amorphous InGaZnO4 (cooled at 3 K/ps), O atom (bonded to 1 In and 2 Ga; to 2 In and 1 Ga without the defect; 2.89 Å from the defect) at an O vacancy (charge 0; the missing O was bonded to 1 Ga and 2 Zn; nearest metals Ga at 1.4 Å, Zn at 1.8 Å, Zn at 1.9 Å, Ga at 2.9 Å and Ga at 3.0 Å)
functional: HSE06 on r2SCAN geometries
remark: such values missed their lab check; a learned potential made the glass; the sign means little, as η is near 1
quadrupole coupling C_Q of ¹⁷O: -3.82 MHz